DFT results

Compound  Symmetry  Case  Method  Remark  E_surf [J/m2]
Sr2CuP2O8 (001)  C2/m  film thickness 18.8 Å  optB88-vdW  not the ground state; doubtful: it includes the strain energy of another functional's geometry  0.54
Ti5Pt4Pd (110)  P4/mmm  film thickness 7.9 Å  vdW-DF2  doubtful: it includes the strain energy of another functional's geometry  1.45
rutile-type PdF2 (001)  -  film thickness 8.7 Å  WC  doubtful: it includes the strain energy of another functional's geometry  0.60
ZrCoSi  Pnma  (100) surface, 6.4 Å film  vdW-DF-cx  doubtful: it includes the strain energy of another functional's geometry  2.77
Zr3N2 (11-20)  R3m  film thickness 6.4 Å  PET-OMat-S (machine-learned potential)  -  1.84
Sc3Pt4In (10-10)  R-3m  film thickness 6.6 Å  r²SCAN+SOC  doubtful: it includes the strain energy of another functional's geometry  1.43
PtHg (110)  P4/mmm  film thickness 4.2 Å  r²SCAN+rVV10  -  1.25
ordered CdS0.6Se0.2Te0.2 (100)  Imm2  film thickness 8.5 Å  MACE-MPA-0+D3(BJ) (machine-learned potential)  -  0.43